Simulation summary

## formation of the Co(CO)2⁺/Br⁻ ion pair in electron collisions with free CoBr(CO)2 molecules
CCSD(T)//ωB97X-D3(BJ) results
remark: not checked against measurements
thermochemical threshold energy at 0 K: 7.01 eV

## formation of the MoCl4⁺/O⁻ ion pair in electron collisions with free MoOCl4 molecules
PBE0-D3(BJ)//ωB97X-D3(BJ) results
remark: not checked against measurements
thermochemical threshold energy at 0 K: 11.89 eV

## gas-phase dissociative ionization e⁻ + SnMe(OH) → Sn(OH)⁺ + CH3 + 2 e⁻
CCSD(T)//ωB97X-D3(BJ) results
remark: not checked against measurements
thermochemical threshold energy at 0 K: 9.19 eV

## gas-phase dissociative ionization e⁻ + GeMe3(NH2) → GeMe3⁺ + NH2 + 2 e⁻
PBE0-D3(BJ)//ωB97X-D3(BJ) results
remark: not checked against measurements
thermochemical threshold energy at 0 K: 9.93 eV

## TiF⁺ + OH⁻ channel in the electron-impact ion-pair dissociation of gas-phase TiF(OH)
CCSD(T)//ωB97X-D3(BJ) results
remark: not checked against measurements
thermochemical threshold energy at 0 K: 10.59 eV

## gas-phase EI fragmentation pathway SiBrI + e⁻ → SiI + Br⁺ + 2e⁻
r2SCAN-D4//ωB97X-D3(BJ) results
remark: not checked against measurements
thermochemical threshold energy at 0 K: 15.45 eV

## the gas-phase dissociative electron attachment e⁻ + InMe(O2CH) → InMe + O2CH⁻
ωB97M-V//ωB97X-D3(BJ) results
remark: not checked against measurements
thermochemical threshold energy at 0 K: -0.46 eV

## PtOBr + Br⁻ channel of DEA to gaseous PtOBr2
CCSD(T)//ωB97X-D3(BJ) results
remark: not checked against measurements; a ground state's spin is unsure
thermochemical threshold energy at 0 K: -1.64 eV

## gas-phase dissociative electron attachment e⁻ + MoOCl(NEtMe) → MoO(NEtMe)⁻ + Cl
r2SCAN-D4//ωB97X-D3(BJ) results
remark: not checked against measurements; a ground state's spin is unsure
thermochemical threshold energy at 0 K: 3.87 eV

## the gas-phase dissociative ionization e⁻ + AlMe(NH2) → AlMe + NH2⁺ + 2 e⁻
r2SCAN-D4//ωB97X-D3(BJ) results
remark: not checked against measurements
thermochemical threshold energy at 0 K: 14.23 eV

## formation of the Ru(OH)⁺/Cl⁻ ion pair in electron collisions with free RuCl(OH) molecules
PBE0-D3(BJ)//ωB97X-D3(BJ) results
remark: not checked against measurements
thermochemical threshold energy at 0 K: 8.35 eV

## the gas-phase dissociative electron attachment e⁻ + Si(NH2) → Si⁻ + NH2
B2GP-PLYP-D3(BJ)//ωB97X-D3(BJ) results
remark: not checked against measurements
thermochemical threshold energy at 0 K: 3.09 eV